First-principles data

Compound & Method & Nearest surface W distance from adsorbate C [Å] & Nearest surface W distance from adsorbate H [Å] & Nearest surface W distance from adsorbate O [Å] & Longest carbon-hydrogen bond length in the adsorbate [Å] & Length of the C–C bond in the adsorbed state [Å] & C–O bond length in the adsorbate [Å] \\
\hline
CH$_{3}$CHO on the (110) surface of tungsten & rev-vdW-DF2 & 2.30 & 1.98 & 2.08 & 1.18 & 1.52 & 1.46 \\